Compound; Symmetry; System; Functional; Remark; Result; measured
ZnMg5S2Te4; P3m1, No. 156; (0001) biaxial strain, ε = -1.2%; HSE; -; "calculated lowest direct bandgap 2.441 eV; strain energy Es 2.175 meV atom⁻¹; average in-plane stress (σxx + σyy)/2 (tensile > 0) -1.013 GPa"; -
Si5C; Imm2, No. 44; -; HSE; doubtful; calculated lowest direct bandgap 0.296 eV; -
Ge2SSeTe2; C2, No. 5; with the lattice vectors of Sn2SSeTe2; r²SCAN; -; calculated lowest direct bandgap 0.775 eV; -
rock-salt KF; -; (111) biaxial strain, ε = -1.6%; HSE; -; "calculated lowest direct bandgap 8.172 eV; strain energy Es 1.951 meV atom⁻¹; average in-plane stress (σxx + σyy)/2 (tensile > 0) -0.888 GPa"; unstrained KF (Fm-3m): band gap 11.0 eV